Calculated properties

Ba4SnPbBi5 (space group Pm) was studied in DFT (LDA), where its ΔE_f equals -0.76 eV/atom.
The (100) surface of Ta5Mo4 (space group I4/mmm) (19.3 Å film) was studied in DFT-r2SCAN, where its surface energy equals 3.60 J/m^2.